{"compound": "clean Cu(111) surface", "system": "surface Cu atom (bonded to 9 Cu, and to Cd of the adsorbate; level with the adsorbate-free surface's top heavy atom; one of 3 alike) beside reacted CdMe2 (split into CH3Cd (on Cu) and CH3 (on Cu)), surface coverage 1.14 nm⁻²", "method": "r2SCAN on r2SCAN+rVV10 geometries", "remark": "other products may be lower", "ground-state Bader charge of Cu [e]": -0.07, "Cu Bader charge (core-hole state, incl. hole charge) [e]": 0.42, "difference between the highest and lowest initial-state Cu 2p3/2 shifts of like atoms [eV]": 0.16}